First-principles data

r2SCAN+rVV10 gives rhombohedral CsAcS2 (cesium actinium sulfide) in R-3m a net moment of 0.00 μB per atom. HSE06 gives rhombohedral Hf2InK2O2N3 in R-3m an energy of formation of -1.51 eV per atom. r2SCAN gives Fe3As in Cmcm a shear modulus of 48 GPa and a Young's modulus of 127 GPa. r2SCAN gives monoclinic HgCu2GeTeS3 in Cm a shear modulus of 26 GPa and a Young's modulus of 69 GPa.